Simulation summary

## ferroelectric orthorhombic ZrO2
r2SCAN results
remark: doubtful: it includes the strain energy of another functional's geometry
energy difference ΔE with respect to the fluorite structure: -38.86 meV atom⁻¹

## anatase HfO2 (I4_1/amd)
BLYP results
energy difference ΔE with respect to the fluorite structure: -138.7 meV atom⁻¹